Simulation summary

Crystal & Symmetry & Case & Method & Volume per atom [Å3/atom] \\
\hline
ordered Sc0.5In0.5N & P4/mmm, tetragonal & uniaxially strained by +0.5% along [110] & LDA & 11.7 \\